Computed values

HSE predicts that Ni_Mo in 2H-MoSe2 (each chemical potential set to the energy per atom of the pure element) (remark: a hybrid suits this metal reservoir poorly; not checked against measurements) has a formation energy with Fermi level in mid gap of 3.81 eV, a most stable charge with Fermi level in mid gap of -1 e, a formation energy with Fermi level at valence band top (charge +1) of 3.86 eV, a formation energy with Fermi level at valence band top (charge 0) of 3.94 eV, a formation energy with Fermi level at valence band top (charge -1) of 4.52 eV and a formation energy with Fermi level at valence band top (charge -2) of 5.69 eV. optB88-vdW//rev-vdW-DF2 predicts that the AlH(CH3)2I* → Al(CH3)2I* + H* step on a θ-CuAl2(101) slab with mixed Al/Cu termination (remark: the same calculation in rev-vdW-DF2 missed its lab check; a bond is so stretched that an adsorbate may be little more than its pieces; the barrier may be far too high, as the path may not begin at the reactant's lowest pose; the path may not begin at the reactant's pose; no saddle was found on the path) has an energy of the proposed path's top above the adsorbed reactant of 0.29 eV.